ScHf4Se8 (R-3m) | r2SCAN | reflectance dip wavelength: 720 nm | reflectivity at the dip wavelength: 16 %
CaAg4In2Ga (R-3m) | r2SCAN | reflectance dip wavelength: 560 nm | reflectivity at the dip wavelength: 69 %
rubidium monophosphide (Pnma) | r2SCAN+rVV10 | reflectance dip wavelength: 500 nm | reflectivity at the dip wavelength: 12 %
Hf2TaZn (P4/mmm) | r2SCAN | reflectance dip wavelength: 700 nm | reflectivity at the dip wavelength: 49 %
Sc2MgZnGa2 (P-6m2) | r2SCAN | reflectance dip wavelength: 470 nm | reflectivity at the dip wavelength: 39 %
WMo2Ru5 (Fmm2) | r2SCAN | reflectance dip wavelength: 620 nm | reflectivity at the dip wavelength: 63 %
Mg3Zn2Ga (P4/mmm) | r2SCAN | reflectance dip wavelength: 520 nm | reflectivity at the dip wavelength: 70 %
Sc3Ni2RuGa3 (P-62m) | r2SCAN | reflectance dip wavelength: 580 nm | reflectivity at the dip wavelength: 43 %